Calculated properties

According to Boltzmann equation in r2SCAN, CsKMgCl4 (Pnma, orthorhombic) (temperature: 300) has a mean width of the phonons, as a share of their frequency, at 300 K by the Boltzmann equation in r2SCAN of 8.23 %.